Within HSE06, Al2SbBi(110) [#122] (8.8 Å thick) is found to have a surface energy γ of 0.53 J/m². Rb2PdSSe(100) [#36] (7.4 Å thick) was studied in PBEsol, where its computed direct gap Eg,dir equals 0.661 eV. A neutral Fe vacancy in FePt6Cu [Fm-3m] (32-atom cell) was studied in TM (remark: not the ground state), where its density of electronic states g(E) within roughly 0.4 eV on either side of the Fermi level equals 0.916 states/eV per atom, its spin polarization P close to the Fermi level equals -9.21 % and its maximum spin magnetic moment on a single atom equals 3.267 μ_B. Within HSEsol, intermetallic TiAgZnIn(110) [#99] (4.2 Å thick) is found to have a density of electronic states g(E) within roughly 0.2 eV on either side of the Fermi level of 0.708 states/eV per atom. Within HSE06+D3(BJ), Hf3VS8 [P2/m] is found to have a density of electronic states g(E) within roughly 0.4 eV on either side of the Fermi level of 0.027 states/eV per atom, a spin polarization P close to the Fermi level of 62.70 % and a maximum spin magnetic moment on a single atom of 1.070 μ_B. Within PBEsol, the (11-20) surface of MgPbSnS3 [P3m1] (4.0 Å film) is found to have a mean nearest-neighbour distance of 2.541 Å, a distance between the top and bottom atomic planes of the slab of 2.171 Å and a minimum nearest-neighbour distance of 2.468 Å. Within HSE06, a (100) slab of TlHBr2 (≈7-Å-thick layer with the outermost Br substituted by I, indices in the ordered crystal's lattice basis) is found to have a computed band-gap energy of 3.37 eV. The (001) surface of GdInO3 [Pnma] (8.3 Å film) was studied in PBEsol+SOC, where its maximum spin magnetic moment on a single atom equals 6.742 μ_B and its maximum absolute site-resolved orbital moment m_orb equals 0.019 μ_B.